Calculated properties

Crystal; Space group; System; Theory; Frequency ω at which the normalized cumulative κL reaches 50% [cm⁻¹]; Frequency ω at which the normalized cumulative κL reaches 90% [cm⁻¹]
Ti₃B₄; Immm, No. 71; absolute temperature 600 K; r2SCAN meta-GGA; 142; 259